First-principles data

Compound	Symmetry	Case	Theory	Plasma energy in r2SCAN, with any correction for spin-orbit coupling [eV]
Sc₅GeTe₄	#87	-	the bands' velocities (r2SCAN, with PBEsol's spin-orbit correction)	3.31
Y3Zr2Sb3	P4/mmm	spin-orbit: if heavy	the bands' velocities (r2SCAN, with PBEsol's spin-orbit correction)	2.94
1T-RhTe2	P-3m1	-	the bands' velocities (r2SCAN, with PBEsol's spin-orbit correction)	4.65
HfVP	#62	-	the bands' velocities (r2SCAN, with PBEsol's spin-orbit correction)	2.60
Rh₃Sn₄	#12	-	the bands' velocities (r2SCAN, with PBEsol's spin-orbit correction)	4.64
Th₂Cu₂Sn	#127	spin-orbit: if heavy	the bands' velocities (r2SCAN, with PBEsol's spin-orbit correction)	3.23
Si₂Te₃	#162	-	the bands' velocities (r2SCAN, with PBEsol's spin-orbit correction)	2.24
Sc₃TaRu₄	#229	spin-orbit: if heavy	the bands' velocities (r2SCAN, with PBEsol's spin-orbit correction)	6.09
ZrTa₃C₄	#139	-	the bands' velocities (r2SCAN, with PBEsol's spin-orbit correction)	6.96
L12 TaRh3	Pm-3m	-	the bands' velocities (r2SCAN, with PBEsol's spin-orbit correction)	5.55
PbSc₄Te₃	#139	-	the bands' velocities (r2SCAN, with PBEsol's spin-orbit correction)	3.77
Hf₂InN	#194	-	the bands' velocities (r2SCAN, with PBEsol's spin-orbit correction)	3.84
MgNi₂Sn₂	#164	spin-orbit: if heavy	the bands' velocities (r2SCAN, with PBEsol's spin-orbit correction)	4.50
TlSn₂Te₃	#164	spin-orbit: if heavy	the bands' velocities (r2SCAN, with PBEsol's spin-orbit correction)	3.25
Hf₆C	#164	spin-orbit: if heavy	the bands' velocities (r2SCAN, with PBEsol's spin-orbit correction)	3.29
Re2N	P63/mmc	-	the bands' velocities (r2SCAN, with PBEsol's spin-orbit correction)	5.23
AgSbTe	#12	-	the bands' velocities (r2SCAN, with PBEsol's spin-orbit correction)	1.81
BaPtIn₃	#107	-	the bands' velocities (r2SCAN, with PBEsol's spin-orbit correction)	4.65
ε-Hf₃N₂	-	spin-orbit: if heavy	the bands' velocities (r2SCAN, with PBEsol's spin-orbit correction)	3.49
TaNi₅Zn₂	#139	-	the bands' velocities (r2SCAN, with PBEsol's spin-orbit correction)	3.07
Sc₃PbS	#63	-	the bands' velocities (r2SCAN, with PBEsol's spin-orbit correction)	2.83
Ta₃SiC	#63	-	the bands' velocities (r2SCAN, with PBEsol's spin-orbit correction)	3.60
HfZr₃N₄	#166	spin-orbit: if heavy	the bands' velocities (r2SCAN, with PBEsol's spin-orbit correction)	7.97
Hf₆CoAl₂	#189	-	the bands' velocities (r2SCAN, with PBEsol's spin-orbit correction)	3.46
Ba₂Pt	#166	-	the bands' velocities (r2SCAN, with PBEsol's spin-orbit correction)	2.43
Hf₂Al₄C₅	#166	-	the bands' velocities (r2SCAN, with PBEsol's spin-orbit correction)	2.31
Zr₂PbSi₃	#59	-	the bands' velocities (r2SCAN, with PBEsol's spin-orbit correction)	2.98
Th₂C	#166	-	the bands' velocities (r2SCAN, with PBEsol's spin-orbit correction)	4.31
ScHf2N2	Immm	-	the bands' velocities (r2SCAN, with PBEsol's spin-orbit correction)	4.27
GeSiTe₃	#162	-	the bands' velocities (r2SCAN, with PBEsol's spin-orbit correction)	2.32
Re₇B₃	#186	-	the bands' velocities (r2SCAN, with PBEsol's spin-orbit correction)	2.85
Hf₂Pd	#139	-	the bands' velocities (r2SCAN, with PBEsol's spin-orbit correction)	4.66